V4AuAlC2 (P-6m2) by DFT (PBEsol) → N(E) within ~0.2 eV of EF 0.476 states/eV per atom, Voigt–Reuss–Hill shear modulus 121.4 GPa, VRH Young's modulus 303.0 GPa, elastic stiffness c11 372.9 GPa, elastic stiffness c12 108.5 GPa, elastic stiffness c13 123.1 GPa